rev-vdW-DF2 predicts that interstitial S in the Ru(10-10) subsurface (1.4 S atoms/nm², most stable site 2.15 to 4.3 Å deep) (remark: metastable, as a structure with a displaced host atom lies lower) has a lowest of the three vibrational frequencies of S (host atoms fixed) of 383 cm⁻¹, a S vibrational frequency (second highest of three modes, frozen lattice) of 481 cm⁻¹ and a vibrational wavenumber of S in the frozen host (highest of its three modes) of 511 cm⁻¹.